DFT results

With r2SCAN+rVV10, we obtain for Mn4P2O9 in Pnma an electron effective mass of 0.50 m₀.
With DFT-PBEsol, we obtain for Fe2P2O7 in C2/m (+0.5% uniaxial strain along [010]) a net spin moment of 0.73 Bohr magnetons per atom.
Calculations on Mg4HgSe2Te3 in R3m (-0.8% [11-20] uniaxial strain) with MACE-MPA-0+D3(BJ) (machine-learned potential) yield a volume of 30.6 Å^3/atom.
Calculations on Ni7V in Fm-3m with OFR2 (remark: doubtful: it includes the strain energy of another functional's geometry) yield a formation energy of -0.08 eV/atom.
With DFT-r2SCAN, we obtain for CuFeMn8Ti10 in I4/mmm (remark: doubtful: the cells may be in different spin or electronic states, so their differences needn't come from the stated change) a formation energy of -0.09 eV/atom.
Calculations on Ge4SeTe3 in Pm with DFT-r2SCAN (remark: doubtful: it includes the strain energy of another functional's geometry) yield a formation energy of -0.06 eV/atom.
Calculations on Ta2La3Y3O14 in C2 with DFT-r2SCAN yield a volume of 14.3 Å^3/atom.
With r2SCAN+D3(BJ), we obtain for NbNaS2 in P-6m2 (biaxially strained by -3% in the (0001) plane) an elastic strain energy of 22.74 meV per atom and a mean in-plane stress σ∥ (positive = tensile) of -7.195 GPa.